Simulation summary

| Crystal | Space group | Method | Remark | TaSe2–TaS2 mixing energy (R-3m endmembers as reference) [meV per atom] |
|---|---|---|---|---|
| monoclinic ordered TaSe0.75S1.25 | Cm | SevenNet-0 (machine-learned potential) | doubtful: it includes the strain energy of another functional's geometry | 3.660 |